DFT results

compound; space group; system; theory; remark; result
monoclinic AlNbAs2I2; P2/m, monoclinic; -; r2SCAN+D3(BJ); -; density of states within about 0.2 eV of the Fermi level 0.537 states/eV per atom
In8TeSSe6; Cm; +1.6% biaxial strain in the (100) plane, other dimensions held; r2SCAN; -; mean electron mass 0.11 electron masses
eskolaite (Cr2O3); -; +2% equibiaxial strain in (10-10), other strain components zero; r2SCAN; doubtful; hole mass (harmonic mean over directions) 2.990 m_e
Nb3I8; -; nanosheet; r2SCAN; -; work function 4.2 eV